DFT results

LDA run on trigonal ordered InP0.5Sb0.5 (P3m1, no. 156), +1% uniaxial deformation along [0001] finished: lowest zone-centre optic mode frequency (negative when imaginary) = 36.34 cm-1
PW91 run on orthorhombic ordered In0.5Ga0.5P0.5As0.5 (Pmm2, no. 25), (100) biaxial strain, ε = +1% finished: lowest zone-centre optic mode frequency (negative when imaginary) = 66.75 cm-1
PET-OMat-S (machine-learned potential) run on monoclinic RuWN2 (Cc, no. 9) finished: lowest zone-centre optic mode frequency (negative when imaginary) = 82.63 cm-1
MACE-MPA-0 (machine-learned potential) run on NaSn3 (Pm-3m), +1.2% uniaxial strain along [001] finished: lowest zone-centre optic mode frequency (negative when imaginary) = 38.22 cm-1
LDA run on tetragonal ordered Si0.25Ge0.75 (P-4m2, no. 115) finished: lowest zone-centre optic mode frequency (negative when imaginary) = 83.75 cm-1
PBE+D3(BJ) run on rhombohedral Bi2Te3 (bismuth(III) telluride) (R-3m, no. 166), (0001) biaxial strain, ε = -1.2% finished: lowest zone-centre optic mode frequency (negative when imaginary) = 42.14 cm-1
SevenNet-l3i5 (machine-learned potential) run on rhombohedral Co3VSi4 (R3, no. 146) finished: lowest zone-centre optic mode frequency (negative when imaginary) = 158.0 cm-1
SevenNet-l3i5 (machine-learned potential) run on Th5Sb3 (P63/mcm) finished: lowest zone-centre optic mode frequency (negative when imaginary) = 39.77 cm-1